Calculated properties

Within Slack's formula on r²SCAN+rVV10's elastic constants, Sn2CdBeP4 in I-4 is found to have a lattice thermal conductivity at 300 K by Slack's formula of 7.8 W/(m K).

ordered Ga0.25Al0.75N in Pm was studied in Slack's formula on r²SCAN's elastic constants, where its lattice thermal conductivity at 300 K by Slack's formula equals 41.8 W/(m K).

Within Slack's formula on r²SCAN's elastic constants, ordered Ge0.125Si0.875 in P-43m is found to have a lattice thermal conductivity at 300 K by Slack's formula of 30.0 W/(m K).

Within Slack's formula on r²SCAN's elastic constants, Cs6OCl4 in R-3c is found to have a lattice thermal conductivity at 300 K by Slack's formula of 0.4 W/(m K).